NaScSeTe (R3m) / DFT-r2SCAN / energy of formation: -1.62 eV/atom